DFT results

B3LYP-D4/C-PCM run on second intermediate in Ti–O bond cleavage of TiF3-OTi(OH)3 (TiO2 cluster model) by HF in water, 3 further explicit waters, etchant at 1 mol/L, a path on which the metal first binds the new group; at this point: with the bond whole and a new group other than water on the metal finished: Ti-O distance (bond to the leaving group) = 2.041 Å
ωB97X-D3(BJ) run on the product complex of the gas-phase protolysis Ti(CH3CH(CH3)O)4 + HI → Ti(CH3CH(CH3)O)3I + CH3CH(CH3)OH, singlet finished: Ti-O distance (bond that the reaction breaks) = 2.22 Å, Ti-O Mayer bond order (bond that the reaction breaks) = 0.35, H-I distance (bond that the reaction breaks) = 2.66 Å, H-I Mayer bond order (bond that the reaction breaks) = 0.06, Ti-I distance (bond that the reaction forms) = 2.70 Å, Ti-I Mayer bond order (bond that the reaction forms) = 0.81